Simulation summary

Formula & Symmetry & Method & Calculated VBM–CBM gap [eV] \\
\hline
K2CuBr2Cl2 & Fmmm & DFT-HSE06 & 2.4 \\